{"compound": "MgAu4Sn5", "space_group": "P3m1", "method": "DFT-r2SCAN", "density [g/cm³]": 9.94, "energy above competing phases [meV/atom]": 23, "cohesive energy [eV/atom]": 3.37, "states at Fermi level [per eV per atom]": 0.36}
{"compound": "MoFe2Li2O5", "space_group": "#12", "method": "r2SCAN+U", "density [g/cm³]": 5.18, "energy above competing phases [meV/atom]": 34}
{"compound": "Tl8Rb2S5", "space_group": "#12", "method": "r2SCAN+rVV10", "density [g/cm³]": 6.85, "energy above competing phases [meV/atom]": 32, "cohesive energy [eV/atom]": 2.96}
{"compound": "NbCsO3", "space_group": "#99", "method": "DFT-r2SCAN", "density [g/cm³]": 5.03, "energy above competing phases [meV/atom]": 54, "cohesive energy [eV/atom]": 5.81}
{"compound": "SrNa4SeI4", "space_group": "#82", "method": "DFT-r2SCAN", "density [g/cm³]": 3.82, "energy above competing phases [meV/atom]": 33, "cohesive energy [eV/atom]": 2.99}
{"compound": "MgNiO2", "space_group": "I41/amd", "method": "r2SCAN+U", "density [g/cm³]": 5.19, "energy above competing phases [meV/atom]": -4}
{"compound": "rutile TiO2", "space_group": "#136", "measured": "density = 4.1 g/cm³ (rutile, powder), cohesive energy = 6.6 eV per atom (rutile)", "method": "DFT-r2SCAN", "density [g/cm³]": 4.25, "energy above competing phases [meV/atom]": 14, "cohesive energy [eV/atom]": 6.77}
{"compound": "N3S4Br", "space_group": "#11", "method": "r2SCAN+rVV10", "density [g/cm³]": 2.30, "energy above competing phases [meV/atom]": 425, "cohesive energy [eV/atom]": 3.13}
{"compound": "B5C2", "space_group": "C2", "method": "DFT-r2SCAN", "density [g/cm³]": 2.70, "energy above competing phases [meV/atom]": 59, "cohesive energy [eV/atom]": 6.65}
{"compound": "CuPt-type AlInP2", "method": "r2SCAN+rVV10", "density [g/cm³]": 3.70, "energy above competing phases [meV/atom]": 29, "cohesive energy [eV/atom]": 3.88}
{"compound": "IO3", "space_group": "#2", "method": "r2SCAN+rVV10", "density [g/cm³]": 5.42, "energy above competing phases [meV/atom]": 112, "cohesive energy [eV/atom]": 2.65}
{"compound": "beta-ZnPrPO", "method": "DFT-PBE", "density [g/cm³]": 5.71, "energy above competing phases [meV/atom]": -79}
{"compound": "Ba2SbAs", "space_group": "P31m", "method": "DFT-r2SCAN", "density [g/cm³]": 4.91, "energy above competing phases [meV/atom]": 10, "cohesive energy [eV/atom]": 3.63}
{"compound": "Pb2NiIrO6", "space_group": "R3m", "method": "DFT-PBE", "density [g/cm³]": 9.88, "energy above competing phases [meV/atom]": 167, "cohesive energy [eV/atom]": 4.46, "states at Fermi level [per eV per atom]": 0.49}
{"compound": "PdAg2O2", "space_group": "#71", "method": "r2SCAN+rVV10", "density [g/cm³]": 8.81, "energy above competing phases [meV/atom]": 29, "cohesive energy [eV/atom]": 3.64}
{"compound": "LiCoP3O9", "space_group": "P21", "method": "r2SCAN+U", "density [g/cm³]": 3.23, "energy above competing phases [meV/atom]": 6}
{"compound": "Ga2Pd3Ca", "space_group": "#191", "method": "DFT-r2SCAN", "density [g/cm³]": 7.76, "energy above competing phases [meV/atom]": -93, "cohesive energy [eV/atom]": 4.15, "states at Fermi level [per eV per atom]": 0.21}
{"compound": "CaIrO3-type Mn2O3", "measured": "Mn2O3 (Ia-3): cohesive energy = 2267.9 kJ/mol (298.15 K, atomisation enthalpy at 298 K); Mn2O3 (bixbyite, Ia-3): density = 5.1 g/cm³", "method": "r2SCAN+rVV10", "density [g/cm³]": 5.66, "energy above competing phases [meV/atom]": 74, "cohesive energy [eV/atom]": 5.14}
{"compound": "Zn2Rh2Ac", "space_group": "#139", "method": "DFT-PBE", "density [g/cm³]": 9.49, "energy above competing phases [meV/atom]": -19, "cohesive energy [eV/atom]": 3.99, "states at Fermi level [per eV per atom]": 0.38}
{"compound": "InRbP2O7", "space_group": "#14", "method": "DFT-r2SCAN", "density [g/cm³]": 3.82, "energy above competing phases [meV/atom]": -48, "cohesive energy [eV/atom]": 5.10}
{"compound": "PtBe2Cs2Se4", "space_group": "#36", "method": "r2SCAN+rVV10", "density [g/cm³]": 5.73, "energy above competing phases [meV/atom]": 10, "cohesive energy [eV/atom]": 3.93}
{"compound": "CoNa2S2", "space_group": "#115", "method": "DFT-r2SCAN", "density [g/cm³]": 2.97, "energy above competing phases [meV/atom]": 85, "cohesive energy [eV/atom]": 3.46}
{"compound": "bytízite (Cu3SbSe3)", "method": "r2SCAN+rVV10", "density [g/cm³]": 6.41, "energy above competing phases [meV/atom]": 34, "cohesive energy [eV/atom]": 3.50}
{"compound": "CaAl2Si2-type Cd2BaAs2", "method": "DFT-r2SCAN", "density [g/cm³]": 6.14, "energy above competing phases [meV/atom]": -86, "cohesive energy [eV/atom]": 2.79}
{"compound": "Fe5Li4Rb10O20", "space_group": "#36", "method": "r2SCAN+U", "density [g/cm³]": 3.75, "energy above competing phases [meV/atom]": 50}
{"compound": "VO2F", "space_group": "#31", "method": "r2SCAN+U", "density [g/cm³]": 3.51, "energy above competing phases [meV/atom]": 40}
{"compound": "Ir3Zr2HfSb3", "space_group": "#156", "method": "DFT-r2SCAN", "density [g/cm³]": 11.43, "cohesive energy [eV/atom]": 6.28}
{"compound": "AgLiO2", "space_group": "#131", "method": "DFT-r2SCAN", "density [g/cm³]": 5.28, "cohesive energy [eV/atom]": 3.43}
{"compound": "ScCaBC2", "space_group": "#107", "system": "non-spin-polarized", "method": "DFT-r2SCAN", "density [g/cm³]": 2.93, "cohesive energy [eV/atom]": 5.89}
{"compound": "InTlBr2", "space_group": "#59", "method": "r2SCAN+rVV10", "density [g/cm³]": 6.18, "energy above competing phases [meV/atom]": 12, "cohesive energy [eV/atom]": 2.83}
{"compound": "FeTl3F6", "space_group": "#225", "method": "r2SCAN+U", "density [g/cm³]": 7.01, "energy above competing phases [meV/atom]": 33}
{"compound": "Cr3AlZn2Se8", "space_group": "#166", "method": "DFT-r2SCAN", "density [g/cm³]": 5.35, "energy above competing phases [meV/atom]": 6, "cohesive energy [eV/atom]": 3.55}